Computed values

r2SCAN run on Cs2Cd2SSe2 [C2/m], +1% biaxial strain in the (100) plane finished: softest optical mode frequency at q = 0 (negative if unstable) = 30.11 cm-1
PBEsol run on orthorhombic MgZn2SeTe2 [Imm2], +2.25% shear deformation between [100] and [010] finished: softest optical mode frequency at q = 0 (negative if unstable) = 53.37 cm-1, orientationally averaged electronic relative permittivity εr,∞ = 7.316, long-wavelength index of refraction (isotropic average) = 2.705
PET-MAD-S 1.6 (machine-learned potential) run on HfGe2 [Cmcm], +0.75% biaxial strain in the (001) plane finished: softest optical mode frequency at q = 0 (negative if unstable) = 70.50 cm-1
PBEsol run on beta1-Cu3Al [Fm-3m], +1% biaxial strain in the (111) plane finished: softest optical mode frequency at q = 0 (negative if unstable) = 151.8 cm-1